| compound | symmetry | system | method | result |
|---|---|---|---|---|
| tetragonal BaGe2As2 | P42mc | temperature: 300 | r²SCAN | lattice thermal conductivity along c at 300 K by the Boltzmann equation in r2SCAN 1.46 W/(m K) |
| Ga2S3 | R-3m | - | HSE06 with spin-orbit coupling where it matters, averaged at 300 K, over all directions | mean hole mass in HSE06 0.76 mₑ |
| MgZn3Sb4 | P21 | temperature: 300 | derived from AMSET without the carriers' screening of phonons (r²SCAN's bands fitted to HSE06's, with spin-orbit coupling), and from the phonons' Boltzmann equation (r²SCAN) | peak figure of merit with holes at 900 K for the lattice scaled from 300 K 1.71 |
| rhombohedral lithium lead bismuth telluride (Li3PbBi3Te7) | R3 | - | r²SCAN | volume 31.2 Å³ per atom |